Calculated properties

Within r²SCAN, In2Ga3P2Sb3 [R3m] is found to have a formation energy from the elements of -0.24 eV atom⁻¹.